DFT results

formula	space group	system	theory	remark	ΔV per Nb atom vs. the undoped host [Å³]
Cu	Fm-3m	ordered substitutional alloy with Nb occupying 1/16 of the Cu sites, neutral Cu15Nb cell, space group Im-3m	r2SCAN	good to about 1 Å³	8.3